Q: What does r²SCAN+rVV10 give for bare InP(110) following chlorine adsorption, 12.2 × 10¹⁴ cm⁻² Cl added (surface unit cell of 1.47 nm²) (remark: a rebuilt layer, which a real surface needn't reach; from a provisional projection)?
A: The ⟨ICOHP⟩ of Cl–In bonds, added Cl bound to 2 In is -3.24 eV and the average covalent bond order ICOBI between Cl and In for newly added Cl bonded to 2 In is 0.44.